DFT results

crystal; symmetry; functional; Sommerfeld coefficient γ [mJ/(mol K²)]
Li2AgB; P-3m1; PBEsol with the coupling to phonons; 2.94
hexagonal Laves phase Mg₂Ir₃Si; -; PBEsol with the coupling to phonons; 21.04
HfTe; P4/nmm; PBEsol with the coupling to phonons; 4.74
Li₃Al; Fm3̄m; PBEsol with the coupling to phonons; 5.87
LaCuAl₃; I4mm; PBEsol with the coupling to phonons; 3.93
Zr₄Ga₃Ge; Pmm2; PBEsol with the coupling to phonons; 12.07
LiCoNbSe4; R3m; PBEsol with the coupling to phonons; 17.81
ZrRuBi; F4̄3m; PBEsol with the coupling to phonons; 16.60
Sn₂AsSe; R3̄m; PBEsol with the coupling to phonons; 13.96
TlCu₂Se₂; I4/mmm; PBEsol with the coupling to phonons; 6.43
In₃Bi₂; P3̄m1; PBEsol with the coupling to phonons; 7.76
TiNbC2; P63/mmc; PBEsol with the coupling to phonons; 9.73
La₆YTh; Fm3̄m; PBEsol with the coupling to phonons; 100.73
hexagonal ReB₂; P6₃/mmc; PBEsol with the coupling to phonons; 1.82
YThRh₆H₂; Fm3̄m; PBEsol with the coupling to phonons; 20.08
LaAl3; Pm-3m; PBEsol with the coupling to phonons; 5.49
BaTaO3; Pm-3m; PBEsol with the coupling to phonons; 3.19
CoCuSi₄; R3̄m; PBEsol with the coupling to phonons; 5.50
BaYTe2; P63/mmc; PBEsol with the coupling to phonons; 5.88
CaHgPb; P6₃mc; PBEsol with the coupling to phonons; 2.44
Mo₂AlB; P6₃/mmc; PBEsol with the coupling to phonons; 8.72
PdAgPb4; I422; PBEsol with the coupling to phonons; 9.59
ZrSiS; P4/nmm; PBEsol with the coupling to phonons; 1.14
IrGaGe; Cm; PBEsol with the coupling to phonons; 4.20